## B₃Se₂S₃I₄ (No. 10)
r2SCAN+rVV10 results
atomic volume: 30.6 Å³/atom